Simulation summary

PtAu (space group P4/nmm), (101) surface, 10.6 Å film
functional: r2SCAN
work function φ: 5.3 eV